At the DD-RSH-CAM level, beryllium incorporated on the silicon sublattice in O4 Si1 Zr1 (No. 141) shows a zero phonon line (electron capture at charge -1) of 5.13 eV, a relaxation energy (electron capture at charge -1) of 1.69 eV, a mean phonon energy (electron capture at charge -1) of 65 meV, a lower bound on the Huang Rhys factor (electron capture at charge -1) of 26.1, a classical barrier to nonradiative capture (electron capture at charge -1) of 1.75 eV and an emission peak if radiative (electron capture at charge -1) of 3.44 eV. At the r2SCAN+rVV10 level, the etch step H(g) → H (on the site's neighbour Si), with none of the surface's bonds parted (the first reaction of H• near the Ge-Si back bond of (*Si)GeH2(OH)) on H-covered Si(111) with one adatom bound to each topmost Si (1.15 nm² cell) (remark: not checked against measurements) shows an adsorption energy before reaction (negative if bound) of -0.09 eV and a reaction energy (from the separated reactants to the product) of -0.69 eV. According to optB86b-vdW on r2SCAN geometries, Au migration by the vacancy mechanism in Ta2C (P-3m1) (on Ta's site, paired with a vacancy of Ta) (remark: the same calculation in r2SCAN missed its lab check) has an activation energy of diffusion at a fixed vacancy concentration of 1.92 eV. According to r2SCAN ΔSCF on r2SCAN+rVV10 geometries, a surface As atom (bonded to 3 Ga, and to Mg of the adsorbate; 0.2 Å below the adsorbate-free surface's top heavy atom) beside intact adsorbed MgCp2 on bare GaAs(110) (coverage 0.74 per nm²) (remark: its lab check passed, but had no case like this; partly dissociated, with a bond stretched by over 18%) has a core-level As 3d5/2 binding-energy shift (relative to the substrate's own line) of -0.18 eV, an initial-state part of the As 3d5/2 shift (relative to the substrate's own line) of -0.38 eV and a final-state (screening) part of the As 3d5/2 shift (relative to the substrate's own line) of 0.20 eV. At the r2SCAN level, an In atom (bonded to 6 O; to 5 O without the defect; 2.96 Å from the defect) at interstitial H (charge -1; as a hydroxyl; nearest metals In at 2.5 Å, In at 2.5 Å, Ga at 2.5 Å, Ga at 2.6 Å and In at 2.6 Å) in amorphous In-Ga-O with In:Ga = 1:2 (remark: not checked against measurements; a learned potential made the glass; metals trap two of the electrons, and in HSE06 such forms are almost never as stable as charge +1; without the cell's charged background, about 0.2 eV higher per unit of positive charge; with the core hole its sign may differ) shows an initial-state In 1s binding-energy shift (relative to its element's mean in the defect-free film) of 0.36 eV and an initial-state In 1s binding-energy shift (relative to the same atom without the defect) of 0.05 eV. According to LDA, HfO2:(Al,H) in the polar Pca2₁ phase, 6.25% cation-site Al and 3.12% anion-site H (stress-free, one quasi-random Hf30Al2O62H2 cell, uniform polarization reversal through the tetragonal structure) (remark: not checked against measurements; the tetragonal structure is distorted) has a switching barrier of 72.4 meV per formula unit, an energy of the reversed state relative to the start, with the dopants left in place of 36.0 meV per formula unit and a spontaneous polarization (half the charge switched along c) of 53.1 μC/cm². According to HSE06, Al on Si's site next to C on Si's site in beta-Si3N4 (P63/m) (net spin 2 μB at charge +1 and 1 μB at charge 0) (remark: the same atoms are lower as another defect; such barriers missed their lab check, and real ones can be far lower) has a classical capture barrier from the configuration-coordinate curves (hole capture at charge 0) of 0.15 eV. According to transition-state theory on rev-vdW-DF2//r2SCAN+rVV10, the etch step (*Ge)2(*SiH)Ge• + CCl4(g) → (*Ge)2(*SiH)GeCl + CCl3(g) (the dangling bond taking Cl from CCl4) on H/Si0.5Ge0.5(100)-(2×1) at a coverage of one H on each dimer atom (1.22 nm² cell) (remark: r2SCAN+rVV10 missed its lab check on barriers; one random arrangement of the alloy; semilocal DFT tends to lower or remove radicals' barriers) has a log10 of the rate of crossing the barrier in s⁻¹ (from the gas at 1 Torr, per free site, 600 °C) of 4.2. According to r2SCAN, V_O in amorphous Ga-Sn-O (Ga:Sn = 1:1 at. ratio) (12 sampled sites that can trap electrons, Fermi level at the conduction band minimum) (remark: a learned potential made the glass; not checked against measurements) has a share of sites whose stable charge is +2 of 75 % and a share of sites whose stable charge is 0 of 25 %. At the r2SCAN level, an O atom (bonded to 2 In and 1 Zn at 1.89 to 2.12 Å) in non-crystalline In–Ga–Zn oxide with [In]:[Ga]:[Zn] = 1:4:1 (defect-free, quenched sample 5) (remark: such values missed their lab check; a learned potential made the glass) shows a quadrupole coupling C_Q of ¹⁷O of 4.84 MHz and a field-gradient asymmetry η of 0.69. According to harmonic transition-state theory on r2SCAN+rVV10//rev-vdW-DF2, Al(CH2CHCH2)I* → Al(CH2CHCH2)* + I* on the Al-terminated NiAl(100) surface (remark: the same calculation in rev-vdW-DF2 missed its lab check on barriers) has a log10 of the forward rate constant in s⁻¹ (200 °C) of 12.3, a log10 of the forward rate constant in s⁻¹ (300 °C) of 12.3, a log10 of the forward rate constant in s⁻¹ (400 °C) of 12.3 and a log10 of the backward rate constant in s⁻¹ (300 °C, per site at unit coverages) of 7.8. At the r2SCAN+rVV10 level, antipolar o-HfO2 (Pbca) with 6.25% of cation sites occupied by Si and 6.25% by Ce (stress-free, one quasi-random Hf28Si2Ce2O64 cell) shows a mean Bader charge of Si of 3.27 e, a mean Bader charge of Hf of 2.73 e, a mean Bader charge of Ce of 2.41 e and a mean Bader charge of O of -1.37 e.